We ran HSE06-D3(BJ)//r2SCAN+rVV10 on the reaction GeH4(g) + Cl* → H* + GeH3Cl(g) (exchange with a surface group; the two bonds swap partners) at a surface Si atom on chlorine-covered silicon (001)-2×1 surface with its in-plane lattice parameter changed by −1.5% (lateral cell area of 2.29 nm²) (remark: not checked against measurements) and found that its energy barrier measured from the adsorbed state is 1.65 eV, its energy of the transition state above the separated reactants is 1.46 eV and its reverse activation energy from the adsorbed products is 1.19 eV.

We ran optB88-vdW//r2SCAN+rVV10 on the reaction C8H11O2Si* + H2 → C8H12O2Si + H* at a full inhibitor layer of trimethoxy(phenyl)silane (bound by SiPh(OMe)3 + H* → SiC8H11O2* + CH4O; 2.1 per nm²) on a-SiO2 (4.1 OH/nm²) (slab cell with a surface area of 1.45 nm²) (remark: r2SCAN+rVV10 missed its lab check on layers' densities and losses; one patch of a glass that a learned potential made; the slab has a lower form) and found that its reaction barrier from the adsorbed state is 2.65 eV, its saddle-point energy relative to the isolated reactants is 2.59 eV, its reaction energy from the separated reactants to the adsorbed products is 1.15 eV, its net reaction energy with reactants and products at infinite separation is 2.15 eV and its byproduct desorption energy, E_des is 1.01 eV.